DFT results

Task: estimate the r2SCAN result for the (110) surface of Sc5Co4Sn (P4/mmm) (6.5 Å film) (remark: doubtful).
Answer: net magnetic moment μ 0.22 μB per atom